Simulation summary

crystal	system	theory	remark	Fermi level above the amorphous Al$_{2}$O$_{3}$ VBM at which charge states +1 and -1 have equal formation energy [eV]
V_O with added H near the a-Al$_{2}$O$_{3}$/a-SiO$_{2}$ interface	a-Al$_{2}$O$_{3}$ side of interface 1, d = 0.6 Å	r2SCAN	one site in one model; the glass itself may hold the carrier; includes a wider rearrangement of the stack; the same calculation in HSE06 missed its lab check	3.95